Calculated properties

Crystal & System & Functional & Remark & dTS(Ni-N), breaking bond [Å] & ν_imag of the transition state (magnitude, slab frozen) [cm^-1] & net Bader charge on the adsorbate in the activated complex [e] & E_ZPE(TS) − E_ZPE(IS) [eV] \\
\hline
reaction Ni(tmeda)Cl2* → NiCl2* + tmeda* on Ni/Si-terminated NiSi(010) (axes b < a < c) & tmeda: tetramethylethylenediamine & rev-vdW-DF2 & the surface itself rearranges; it probably has a faster way to split; further bonds break past the saddle & 3.16 & 59 & -0.79 & -0.11 \\
reaction Ni(iPr-amd)2* → Ni(iPr-amd)* + iPr-amd* on Al/Ni-terminated NiAl(110) precovered with 8.5 H per nm² & 1.64 nm² cell, iPr-amd: N,N'-diisopropylacetamidinate & rev-vdW-DF2 & the barrier may be far too high, as the path may not begin at the reactant's lowest pose; the surface itself rearranges; DFT didn't follow the whole path & 1.97 & 50 & -0.67 & 0.02 \\